First-principles data

Crystal	Space group	Functional	Result
qatranaite (CaZn2(OH)6·2H2O)	-	r2SCAN shifted to the HSE06 gap	refractive index at 589 nm normal to the ab plane 1.56; index of refraction for b-polarized light (589 nm) 1.57; na(589 nm) 1.58
Ti2MoFe5B2	No. 127	r²SCAN	optical reflectivity R at 450 nm 62 %; optical reflectivity R at 550 nm 63 %; optical reflectivity R at 633 nm 62 %; optical reflectivity R at 650 nm 61 %
BaAgZnF7	No. 14	r²SCAN	4d orbital population per Ag atom (occupied states) 8.9; occupied Ag 4d band centre relative to the VBM -3.60 eV; 5p orbital population per Ba atom (occupied states) 6.0; occupied Ba 5p band centre relative to the VBM -9.30 eV; 3d orbital population per Zn atom (occupied states) 9.9; occupied Zn 3d band centre relative to the VBM -3.02 eV
Cu5PdS4	No. 59	r²SCAN	optical reflectivity R at 450 nm 22 %; optical reflectivity R at 550 nm 20 %; optical reflectivity R at 633 nm 34 %; optical reflectivity R at 650 nm 37 %